Calculated properties

Q: What does DFT-PBE give for rutile stannic oxide (remark: doubtful)?
A: The ⟨ε$_{∞}$⟩ is 4.854 and the mean long-wavelength refractive index is 2.203.
Measurements on it find an electronic permittivity of 4 (rutile) and a refractive index of 2 (rutile, approximate).

Task: estimate the DFT-PBEsol result for indium gallium aluminum nitride (In$_{2}$GaAl$_{3}$N$_{6}$) (Cm) (uniaxial strain ∥ [100]: +2.4%).
Answer: longest center-to-vertex distance in the N coordination polyhedron 2.173 Å and ⟨ε$_{⊥}$⟩ -0.655 %

Q: What does DFT-r2SCAN give for Ru$_{2}$CoNiAl$_{4}$ intermetallic (Cmmm) (ε$_{biax}$ = -1% in the (001) plane)?
A: The lattice parameter a is 5.838 Å, the lattice parameter b is 11.37 Å, the c is 2.971 Å, the calculated density is 7.206 g/cm^3, the nearest-neighbor distance averaged over all atoms is 2.507 Å and the min. Al–1NN distance is 2.495 Å.

Task: estimate the DFT-PBE result for HfAg3 (Pm-3m) (on the lattice of HfRh3).
Answer: electronic DOS in a window of about ±0.2 eV centered on the Fermi energy 1.112 states/eV per atom and Fermi-surface average of v$_{F}$ 3.121 10⁵ m/s

Task: estimate the DFT-HSE06 result for GeSc$_{3}$SbS$_{7}$ (P3m1).
Answer: calculated band gap 1.7 eV

Task: estimate the DFT-PBE result for CaAu$_{2}$In intermetallic (Fm$\bar{3}$m) (constrained to the YAu$_{2}$In lattice).
Answer: calculated band gap 0.0 eV

Q: What does DFT-PBE give for LaScAl2O6 (P4/mmm) (on the lattice of LaYAl2O6)?
A: The calculated smallest valence-to-conduction band gap at the same k-point is 2.417 eV.

Q: What does DFT-PBE give for AlGaNP (P3m1) (under biaxial strain of -3% in the (10$\bar{1}$0) plane, other dimensions fixed)?
A: The calculated band gap is 0.0 eV.

Task: estimate the DFT-PBE result for hafnium zirconium titanium oxide (Hf$_{2}$ZrTiO$_{8}$) (Pmm2) (remark: doubtful: it includes the strain energy of another functional's geometry).
Answer: E$_{form}$ -3.3 eV atom⁻¹

Task: estimate the PET-OMat-S (machine-learned potential) result for CuGaS2 (P3m1) (-1% biaxial strain in the (0001) plane).
Answer: elastic strain energy 1.735 meV atom⁻¹ and ⟨σ$_{∥}$⟩ (tension positive) -1.442 GPa

Q: What does PBE+D3(BJ)+U give for Mg7PbSe6Te2 (Amm2)?
A: The CBM effective mass is 0.57 mₑ.

Q: What does DFT-PBEsol give for gallium aluminum oxide (GaAlO$_{3}$) (R3c) (uniaxial strain ∥ [0001]: -1.5%)?
A: The ⟨ε$_{⊥}$⟩ is 0.318 %.